Calculated properties

We ran AM05 on a (110) film of GeNiSi (about 8 Å thick, with V for the outermost Si) and found that its net magnetic moment μ is 0.27 Bohr magnetons per atom. We ran SevenNet-0 (machine-learned potential) on a neutral vacancy on the K sublattice (V(K)) in orthorhombic SnK2O3 in Pnma (24-atom cell, from the pure elements) and found that its energy of formation is 3.16 eV. When Cl on the Te site (Cl(Te)) (site 2 of 6) in trigonal BiSb2Te3 in P3m1 (1 in 18) is calculated with PBE+D3(BJ), the substitution energy E_sub is -0.25 eV. We ran HSE06 on the (11-20) face of hexagonal TiCs2PCl in P-6m2 (4.3 Å film) and found that its net magnetic moment μ is 0.40 Bohr magnetons per atom.